Simulation summary

| compound | space group | case | method | energy relative to the unstrained cell [meV/atom] | mean in-plane stress, positive in tension [GPa] |
|---|---|---|---|---|---|
| hexagonal Rh | P6₃/mmc, No. 194 | biaxial ε∥ = -1%, (0001) plane | PET-OMat-S (machine-learned potential) | 4.416 | -5.177 |